compound & case & theory & remark & NQCC C_Q for ²H [MHz] & asymmetry parameter η of the electric field gradient tensor \\
\hline
amorphous Ga2O3 & H atom (neighbours Ga at 1.60 Å (which has 3 O), Ga at 1.98 Å (4 O); nearest O at 2.62 and 2.64 Å) at an O vacancy holding two H (charge 0; as two H on metals; the missing O was bonded to 3 Ga; nearest metals Ga at 1.7 Å, Ga at 2.1 Å, Ga at 2.9 Å, Ga at 3.2 Å and Ga at 3.5 Å) & LAK on r2SCAN geometries & such values missed their lab check, which had only other elements; a learned potential made the glass & 0.073 & 0.29 \\